First-principles data

crystal & symmetry & case & method & result & measured \\
\hline
NaHg2 & P6/mmm & compare: elements & RPBE & RPBE band gap 0.00 eV & band gap = 0 eV (hexagonal, a metal, no gap) \\
Sr2MnTaO6 & I4/m & - & r2SCAN & largest atomic magnetic moment 3.22 μ_B; μ_0M_s 0.00 T; lowest energy among non-FM spin configurations, referenced to FM -9 meV per magnetic atom & - \\